First-principles data

We ran r2SCAN meta-GGA on Bi_As at the Ga core of the vacancy-type Frank partial in GaAs (space group F-43m) (partial with b = 1/3⟨111⟩ bounding a (111) stacking fault, ξ ∥ ⟨110⟩, lowest-energy core of those found, 1 defect per 16.0 Å of line length) and found that its distance from Bi to its nearest atom (in the bulk, charge 0) is 2.64 Å, its Löwdin charge of Bi (in the bulk, charge 0) is 0.20 e and its relaxation volume (in the bulk, charge 0) is 15.7 Å³.